DFT results

C2H16Ga9N in P2_1 was studied in PBEsol+D3(BJ) (remark: doubtful), where its hole mass (harmonic mean over directions) equals 1.311 m_e. Pb5 Se1 Te5 Zn1 in P3m1 was studied in TASK, where its electron effective mass equals 0.20 m_e. Within r²SCAN, MgY2 in I4/mmm (on the lattice of MgLa2) is found to have a density of states within about 0.2 eV of the Fermi level of 1.622 states/eV per atom, a mean Fermi velocity of 1.968 10⁵ m/s, a shear modulus (Hill average) of 19.40 GPa, a Young's modulus (Hill average) of 46.99 GPa, an elastic constant C11 of 40.66 GPa and an elastic constant C12 of 18.93 GPa. Ir1 Ni2 Pt1 Sc2 in P1 was studied in PET-OMat-S (machine-learned potential), where its formation energy equals -0.74 eV/atom. Co9 Fe1 Ni2 in P3m1 was studied in HSE03, where its magnetic moment equals 1.88 μB/atom. Nb6 Pb1 Ti1 in Amm2 was studied in SCAN, where its density of states within about 0.2 eV of the Fermi level equals 1.001 states/eV per atom. Al3 S1 Se2 in C2/m (Immm configuration) was studied in LDA, where its density of states within about 0.4 eV of the Fermi level equals 0.393 states/eV per atom. Within HSE06+D3, alpha-tungsten hexachloride (at p = 4.5 GPa) (remark: doubtful) is found to have an electron effective mass of 1.05 m_e. Within HSE06, Ag2 As1 In1 Se4 in I-4 (keeping the Ag2InAsTe4 lattice) is found to have a calculated smallest direct gap of 1.709 eV. Cr1 N4 Ti1 V2 in Imma (Imma ordering, 62% unlike pairs) was studied in SOGGA (remark: doubtful: it includes the strain energy of another functional's geometry), where its formation energy equals -1.24 eV/atom. Ca1 Fe1 Si2 in Cmcm (at p = 10 GPa) was studied in r²SCAN, where its magnetic moment equals 0.00 μB/atom. Experimentally, unstrained Mg2 S4 Sn1 (orthorhombic, Pnma) has a band gap of 2.05 eV (approximate). Within B1WC, Mg2 S4 Sn1 in I-42m ((100) in-plane biaxial strain of +2.4%) is found to have a calculated band gap of 3.55 eV.